Calculated properties

GGA-PBEsol run on Th₅Sb₃ (P6₃/mcm, no. 193), on the lattice of Th5Bi3 finished: density of states within about 0.4 eV of the Fermi level = 1.133 states/eV per atom
PBE+D3(BJ) run on ordered GeS₁.₂₅Se₀.₇₅ (P3m1, no. 156), +1.2% shear strain between [1-100] and [0001] finished: density of states within about 0.4 eV of the Fermi level = 0.184 states/eV per atom, energy relative to the unstrained cell = 0.101 meV/atom, shear stress = 0.129 GPa
GGA-PBE run on InBPSb (P3m1) finished: density of states within about 0.4 eV of the Fermi level = 0.327 states/eV per atom
LDA run on PbRu3O8 (Cmmm), -1.5% biaxial strain in the (001) plane, other dimensions held finished: density of states within about 0.4 eV of the Fermi level = 0.540 states/eV per atom, energy relative to the unstrained cell = 8.463 meV/atom, mean in-plane stress, positive in tension = -7.638 GPa
GGA-PBEsol run on MgNi2AgGe2 (Pmn21) finished: density of states within about 0.4 eV of the Fermi level = 0.392 states/eV per atom
r²SCAN run on Co₄B₃ (C2/c, no. 15) finished: density of states within about 0.4 eV of the Fermi level = 0.882 states/eV per atom
GGA-PBEsol run on TaRuC₂ (P-6, no. 174) finished: density of states within about 0.4 eV of the Fermi level = 0.450 states/eV per atom
LDA run on WSn3S3Se5 (P3m1) finished: density of states within about 0.4 eV of the Fermi level = 0.272 states/eV per atom
GGA-PBE run on GaAlNAs (P3m1, no. 156), -2% biaxial strain in the (0001) plane finished: density of states within about 0.4 eV of the Fermi level = 0.131 states/eV per atom, energy relative to the unstrained cell = 7.571 meV/atom, mean in-plane stress, positive in tension = -3.657 GPa
GGA-PBE run on GeC (germanium carbide) (Pm, no. 6), +2% uniaxial strain along [100], other dimensions held finished: density of states within about 0.4 eV of the Fermi level = 0.246 states/eV per atom, energy relative to the unstrained cell = 2.960 meV/atom, uniaxial stress, positive in tension = 3.856 GPa
GGA-PBE run on TiHf₂TaO₈ (Pmmm, no. 47) (remark: doubtful) finished: density of states within about 0.4 eV of the Fermi level = 0.307 states/eV per atom
GGA-PBEsol run on ordered PtGe₀.₁₂₅Si₀.₈₇₅ (Cm, no. 8) finished: density of states within about 0.4 eV of the Fermi level = 0.251 states/eV per atom
GGA-PBEsol run on Si3Sn (P3m1), at 1.5 GPa finished: density of states within about 0.4 eV of the Fermi level = 0.111 states/eV per atom
rev-vdW-DF2 run on In7GaGeSe7 (P3m1) finished: density of states within about 0.4 eV of the Fermi level = 0.150 states/eV per atom
GGA-PBE run on In₆SbBi₅ (Pmm2, no. 25), -1% biaxial strain in the (001) plane (remark: doubtful) finished: density of states within about 0.4 eV of the Fermi level = 0.280 states/eV per atom
LDA run on HfTa₂Nb₂N₅ (I4mm, no. 107), I4mm order with 40% unlike pairs finished: density of states within about 0.4 eV of the Fermi level = 0.344 states/eV per atom
GGA-PBE run on Ti₂VMoSi₈ (C222, no. 21), +6.75% shear strain between [100] and [001] finished: density of states within about 0.4 eV of the Fermi level = 0.378 states/eV per atom, energy relative to the unstrained cell = 24.36 meV/atom, shear stress = 8.357 GPa
rSCAN run on V₂TaNbO₈ (Immm, no. 71) finished: density of states within about 0.4 eV of the Fermi level = 0.396 states/eV per atom, spin polarisation near the Fermi level = 91.89 %, largest spin moment on one atom = 1.778 μB
r²SCAN run on C14 Laves phase NbFe₂ (P6₃/mmc, no. 194), no spin finished: density of states within about 0.4 eV of the Fermi level = 1.391 states/eV per atom, energy relative to the ferromagnetic start = 406.7 meV per Fe atom
rSCAN run on ordered CoGe₀.₅Si₀.₅ (P2₁, no. 4), -1.5% uniaxial strain along [001] finished: density of states within about 0.4 eV of the Fermi level = 0.408 states/eV per atom
GGA-PBEsol run on CoNiSi₄ (C2/m, no. 12), -0.75% biaxial strain in the (001) plane finished: density of states within about 0.4 eV of the Fermi level = 0.177 states/eV per atom, energy relative to the unstrained cell = 1.271 meV/atom, mean in-plane stress, positive in tension = -2.135 GPa
GGA-PBE run on Nb₃WO₈ (P2/m, no. 10) finished: density of states within about 0.4 eV of the Fermi level = 0.454 states/eV per atom
GGA-PBEsol run on HfZrTa2O8 (Pm), -4.5% uniaxial strain along [100] finished: density of states within about 0.4 eV of the Fermi level = 0.371 states/eV per atom, energy relative to the unstrained cell = 15.62 meV/atom, uniaxial stress, positive in tension = -10.47 GPa
GGA-PBEsol run on TaV₄WC₆ (P-6, no. 174) finished: density of states within about 0.4 eV of the Fermi level = 0.841 states/eV per atom
r²SCAN run on TaNb₂Ru₉ (Cmmm, no. 65), +1.6% biaxial strain in the (100) plane finished: density of states within about 0.4 eV of the Fermi level = 1.118 states/eV per atom, energy relative to the unstrained cell = 12.03 meV/atom, mean in-plane stress, positive in tension = 8.356 GPa
GGA-PBE run on YSc₂N₃ (P-3m1, no. 164), -0.5% biaxial strain in the (0001) plane finished: density of states within about 0.4 eV of the Fermi level = 0.038 states/eV per atom
LDA run on Au₉HgSn₂ (C2, no. 5) finished: density of states within about 0.4 eV of the Fermi level = 0.288 states/eV per atom
GGA-PBEsol run on TiPO4 (Cmcm), +0.5% biaxial strain in the (010) plane (remark: doubtful) finished: density of states within about 0.4 eV of the Fermi level = 0.272 states/eV per atom
PBE+D3(BJ) run on B1 cadmium oxide finished: density of states within about 0.4 eV of the Fermi level = 0.046 states/eV per atom
GGA-PBEsol run on Zr₃Al₃C₅ (P6₃/mmc, no. 194), -1.2% biaxial strain in the (11-20) plane finished: density of states within about 0.4 eV of the Fermi level = 0.095 states/eV per atom, energy relative to the unstrained cell = 4.943 meV/atom, mean in-plane stress, positive in tension = -5.511 GPa
GGA-PBE run on Ta₂NbPSe₁₀ (Pmm2, no. 25) finished: density of states within about 0.4 eV of the Fermi level = 0.493 states/eV per atom
rSCAN run on Al4HfZrC5 (R3m), -2.4% biaxial strain in the (0001) plane finished: density of states within about 0.4 eV of the Fermi level = 0.139 states/eV per atom